DFT results

ZrIrBi [F-43m] by DFT-PBEsol → thermal pressure coefficient at 300 K (PBEsol) 3.15 MPa/K, PBEsol magnitude of the thermal pressure coefficient αK_T at T = 300 K 3.15 MPa/K
Zr₂TaCN₂ [P-3m1] by DFT-PBEsol → thermal pressure coefficient at 300 K (PBEsol) 6.26 MPa/K, absolute value of the average CLTE at 300 K, calculated with PBEsol 7.6 ppm/K
Sr2Pd2Pt2P3 [I-4m2] by DFT-PBEsol → thermal pressure coefficient at 300 K (PBEsol) 3.52 MPa/K
alpha-ZrSi [Pnma] by DFT-PBEsol → thermal pressure coefficient at 300 K (PBEsol) 3.22 MPa/K